| crystal | symmetry | case | functional | remark | result |
|---|---|---|---|---|---|
| alpha-Al2O3 | R-3c | N on O's site next to Zn on Al's site, charge -1, spin 1/2, about C1 symmetry, nucleus: O with 3 Al at 1.81 to 1.91 Å and 1 Zn at 2.19 Å, 2.67 Å from the atom with the most spin | DD-PBE0 on HSE06 geometries | - | isotropic ¹⁷O hyperfine coupling a -10.4 MHz; axial ¹⁷O hyperfine coupling b (A∥ = a + 2b) -3.76 MHz; quadrupole coupling eQVzz/h of ¹⁷O 2.55 MHz; net spin on the atom (in its Voronoi cell) 0.020 electrons |
| V_O+N near the SiO2-on-Si(001) interface (model 3) | - | 0.4 Å into the amorphous SiO2 from interface 1 | HSE06 hybrid DFT | one site in one model; the defect moves or rebonds away from this site; its rebonding leaves an atom further out short of a bond; this method missed its lab check | transition level above valence band of Si (+1/0) 0.83 eV |